Simulation summary

monoclinic zirconium(IV) oxide (P2<sub>1</sub>/c, no. 14), Be<sub>Zr</sub> center, charge -1, spin 1/2, about C1 symmetry, nucleus: Zr with 7 O at 2.03 to 2.38 Å, 2.12 Å from the atom with the most spin | HSE06 hybrid DFT (remark: this charge is never the stable one; the isotropic part is numerically unsure by about 3 MHz; the isotropic part lacks core polarization) | zirconium-91 principal hyperfine coupling (smallest in magnitude) 18.9 MHz | zirconium-91 principal hyperfine coupling (intermediate in magnitude) 21.5 MHz | ⁹¹Zr hyperfine interaction tensor eigenvalue of greatest magnitude 22.6 MHz
ordered Hf<sub>0.5</sub>Zr<sub>0.5</sub>O<sub>2</sub> (Pc, no. 7), (W<sub>Hf</sub>–F<sub>O</sub>) defect complex, polar orthorhombic phase, Hf and Zr in alternate (001) planes, charge +1, spin 1, on the O site with 2 Hf and 1 Zr at a mean 2.11 Å, about C1 symmetry, nucleus: Zr with 7 O at 2.03 to 2.29 Å, 3.38 Å from the atom with the most spin | HSE06 hybrid DFT (remark: hardly checked against measurements for such a metal; the isotropic part is numerically unsure by about 3 MHz; the isotropic part lacks core polarization) | zirconium-91 principal hyperfine coupling (smallest in magnitude) -6.93 MHz | zirconium-91 principal hyperfine coupling (intermediate in magnitude) -7.59 MHz | ⁹¹Zr hyperfine interaction tensor eigenvalue of greatest magnitude -8.53 MHz